Calculated properties

According to GGA-PBEsol, Cs8AgAuBr6 (Immm) has a formation energy referenced to the Cmmm phases of Cs4AuBr3 and Cs4AgBr3 of 0.319 meV per atom.